DFT results

Task: estimate the r2SCAN ΔSCF result for the hydrogen-nitrogen pair (H_{i}–N_{Si}) in Si (elemental silicon) (charge 0, atom: Si with 1 H at 1.47 Å and 3 Si at 2.32 to 2.33 Å, 1.5 Å from the defect) (remark: such values missed their lab check; one k-point can split like atoms by about 0.3 eV; the frozen core may make Si's shifts 10 to 20% too large; it gave Si-H's shift the wrong sign; r2SCAN's shift here is over 100% off that measured for like bonds).
Answer: core-level Si 2p binding-energy shift (relative to the perfect crystal) -0.31 eV

Task: estimate the HSE06 ΔSCF on r2SCAN geometries result for interstitial copper in zinc-blende SiGe (an ordered alloy, charge +1, atom: Si with 4 Ge at 2.40 to 2.44 Å and 1 Cu at 2.46 Å, 2.5 Å from the defect) (remark: such values missed their lab check; one k-point can split like atoms by about 0.3 eV; the frozen core may make Si's shifts 10 to 20% too large).
Answer: core-level Si 2p binding-energy shift (relative to the perfect crystal) 0.41 eV

Task: estimate the HSE06 ΔSCF result for a Si atom (bonded to 1 H at 1.46 Å and 3 O at 1.60 to 1.63 Å; 4.8 Å into the amorphous SiO2 from the interface) in a stack of SiO2 on (111) silicon (remark: atoms' shifts narrowly missed their lab check; one small model of the interface; the frozen core made Si's shifts 12% too large in test molecules; includes this model's interface dipole).
Answer: core-level Si 2p binding-energy shift (relative to the mean line inside the Si) 3.16 eV

Task: estimate the PBEsol ΔSCF on HSE06 geometries result for a Si atom (bonded to 4 O at 1.60 to 1.65 Å; 2.3 Å from the defect's centre; 0.3 Å into the amorphous InGaZnO4 from the interface) at interstitial H (charge +1; 1.8 Å into the amorphous SiO2 from the interface) in a stack of a-SiO2-coated a-InGaZnO4 (remark: atoms' shifts narrowly missed their lab check; one small model of the interface; includes a wider rearrangement of the stack; the frozen core made Si's shifts 12% too large in test molecules).
Answer: core-level Si 2p binding-energy shift (relative to the same atom without the defect) 1.19 eV, initial-state part of the Si 2p shift (relative to the same atom without the defect) 1.16 eV and final-state (screening) part of the Si 2p shift (relative to the same atom without the defect) 0.03 eV

Q: What does HSE06 ΔSCF on r2SCAN geometries give for carbon on the silicon site in α-quartz silicon(IV) oxide (P3_221, No. 154) (charge 0, atom: Si with 4 O at 1.62 to 1.64 Å, 2.9 Å from the defect) (remark: such values missed their lab check; the frozen core may make Si's shifts 10 to 20% too large)?
A: The core-level Si 2p binding-energy shift (relative to the perfect crystal) is 0.26 eV.

Q: What does PBEsol ΔSCF on HSE06 geometries give for a Si atom (bonded to 1 O at 1.64 Å, 2 Si at 2.31 to 2.33 Å and 1 Ge at 2.37 Å; 2.4 Å into the Si0.5Ge0.5 from the interface) in a stack of SiO2 on Si0.5Ge0.5(001) strained to Si (remark: atoms' shifts narrowly missed their lab check; one small model of the interface; the alloy is an ordered stand-in; the frozen core made Si's shifts 12% too large in test molecules)?
A: The core-level Si 2p binding-energy shift (relative to the mean line inside the Si0.5Ge0.5) is 0.42 eV, the initial-state part of the Si 2p shift (relative to the mean line inside the Si0.5Ge0.5) is 0.04 eV and the final-state (screening) part of the Si 2p shift (relative to the mean line inside the Si0.5Ge0.5) is 0.38 eV.

Q: What does PBEsol ΔSCF on r2SCAN geometries give for Ge on Si's site next to a vacancy of N in beta-Si3N4 (P63/m) (charge -3, on the N site with 3 Si at 1.73 to 1.74 Å, atom: Si with 3 N at 1.76 to 1.81 Å and 1 Ge at 2.36 Å, 1.7 Å from the defect) (remark: such values missed their lab check; the frozen core may make Si's shifts 10 to 20% too large)?
A: The core-level Si 2p binding-energy shift (relative to the perfect crystal) is -2.89 eV.

Q: What does r2SCAN ΔSCF on HSE06 geometries give for a Si atom (bonded to 4 C at 1.70 to 1.89 Å; bonded to the added C; 5.0 Å into the 4H-SiC from the interface) at interstitial C (charge -2; 6.5 Å into the 4H-SiC from the interface) in a stack of SiO2 on (11-20)-oriented SiC (4H polytype) (remark: atoms' shifts narrowly missed their lab check; one small model of the interface; the frozen core made Si's shifts 12% too large in test molecules)?
A: The core-level Si 2p binding-energy shift (relative to the mean line inside the 4H-SiC without the defect) is -2.05 eV.